Simulation summary

formula; space group; case; theory; remark; IP [eV]
CsKNa2Te2; P-3m1; (10-10) surface, 13.9 Å film; DFT (r2SCAN); -; 4.13
LuSF (11-20) surface; R-3m; 7.8 Å film; DFT (r2SCAN); -; 5.75
Ca2AuN (110) surface; Cmcm; 10.3 Å film; DFT (r2SCAN); -; 2.51
AcScTeO6 (11-20) surface; P312; 5.4 Å film; HISS; -; 8.21
Bi2In3SbTe9; -; sheet; TASK; doubtful; 5.40
In2ZrTe3 (010) surface; C2/m; 6.4 Å film; hybrid DFT (HSE06); -; 4.64
Ag2CdSiS2Se2 (110) surface; Fmm2; 11.3 Å film; PBEsol+D3; -; 5.84
InSb5Te9; Cm; two-dimensional crystal, 1 layer; HISS; doubtful; 5.39
CaLa2HfO6 (010) surface; P2_1/c; 11.9 Å film; DFT (PBEsol); -; 5.37
Cs2TlMnCl6; -; thin film exposing the (110) face, about 8 Å thick (on the ordered crystal's own axes); DFT (PBEsol); -; 5.37
rubidium tin trichloride (RbSnCl3); Amm2; (010) surface, 15.2 Å film; PBEsol+D3; doubtful: the cells may differ in a second way, such as a distortion that only some of them made, so their differences needn't come from the stated change; 5.27
ScGaO3 (10-10) surface; P6_3/mmc; 11.4 Å film; DFT (PBEsol); -; 4.92
In4AlP4As (100) surface; I-4m2; 8.3 Å film; hybrid DFT (HSE06); -; 5.56
LiBa2AgP2 (11-20) surface; P-6m2; 4.4 Å film; rev-vdW-DF2; -; 2.85
BaScTe3 (110) surface; C2/m; 11.0 Å film; hybrid DFT (HSE06); -; 4.44
strontium orthogermanate (Sr2GeO4); Fddd; (010) surface, 7.8 Å film; DFT (PBEsol); -; 5.42